DFT results

Formula, Space group, Case, Theory, Nearest-neighbor Si-N distance (charge state +5) [angstrom], "Distance of the Si atom from the lattice site, charge +5 [angstrom]", Nearest-neighbor Si-N distance (charge state +4) [angstrom], "Distance of the Si atom from the lattice site, charge +4 [angstrom]", Nearest-neighbor Si-N distance (charge state +3) [angstrom], "Distance of the Si atom from the lattice site, charge +3 [angstrom]"
Al₇BN₈, "Cm, #8", "silicon-for-nitrogen substitution, an ordered alloy, on the 2a site with 1 B + 3 Al neighbours at a mean 1.83 Å", DD-RSH-CAM, 1.77, 1.58, 1.78, 1.41, 1.84, 1.32